Calculated properties

crystal; space group; theory; remark; calculated band gap [eV]
Pm2TeS2; P-3m1; r2SCAN+rVV10; 4f levels left out; 1.84
LaAu5Zn; I-4m2; HSE06; -; 0.00
V₂PTe₂; R3̄m, no. 166; HSE06; -; 0.00
ordered MnFe₂Ge₀.₅Si₀.₅; R3̄m, no. 166; r2SCAN; -; 0.00
CaMnI₄; C2/m, no. 12; HSE06; -; 3.75
Sr₂Co₂O₅; C2, no. 5; HSE06; -; 3.50
Nb9WO25; P4/n; HSE06; -; 0.12
Li₂MnIrO₆; C2, no. 5; HSE06; -; 1.84
La₂SeS₂; P3̄m1, no. 164; HSE06; -; 2.97
ordered Rb₀.₅Li₀.₅PmSe₂; Cmcm, no. 63; HSE06; 4f levels left out; 2.19
C₆H₆N₁₀O₁₀; P2₁/c, no. 14; r2SCAN+rVV10; -; 1.93
HgSnBrCl; Pm, no. 6; HSE06; -; 1.62
C₂₀H₁₄F₄N₄O₂; P1̄, no. 2; HSE06; -; 4.57
Ga₃Te₃I; Pnma, no. 62; r2SCAN+rVV10; -; 1.56
Sr₂Cr₂O₇; C2/m, no. 12; HSE06; -; 2.16
K₆OCl₄; R3̄c, no. 167; HSE06; -; 3.23
La₂Fe₄Sb₅; Cm, no. 8; r2SCAN; -; 0.00
Ca₂NiPtN; P4/mmm, no. 123; r2SCAN; -; 0.00
K₄SrBr₆; R3̄c, no. 167; r2SCAN+rVV10; -; 4.86
Cs3NpO4(OH)2·3H2O; C2/c; r2SCAN; -; 1.93
La₂PuN₄; Pbam, no. 55; HSE06; -; 1.70
KHgRu₂O₈; P1̄, no. 2; HSE06; -; 0.38
Y₂Pd₃CuGa₄; P4̄m2, no. 115; r2SCAN; -; 0.00
Ti₆MnCo₅; Immm, no. 71; r2SCAN; -; 0.00